Formula & System & Theory & Remark & Nuclear quadrupole coupling constant C_Q of ¹⁷O [MHz] \\
\hline
amorphous InGaZnO_x (In/Ga/Zn molar ratio 2/2/1) & O atom (bonded to 2 In and 1 Ga at 1.85 to 2.26 Å), defect-free, quenched sample 4 & HSE06 on r2SCAN geometries & such values missed their lab check; a learned potential made the glass & 5.24 \\
amorphous InGaZnO₄ & O atom (bonded to 1 In, 2 Ga and 1 Zn; 2.60 Å from the defect) at an O vacancy holding one H (charge +1; as H on metal; the missing O was bonded to 1 In, 1 Ga and 1 Zn; nearest metals Zn at 2.0 Å, Ga at 2.0 Å, In at 2.5 Å, Ga at 2.7 Å and Ga at 3.1 Å) & LAK on r2SCAN geometries & such values missed their lab check; a learned potential made the glass & 3.06 \\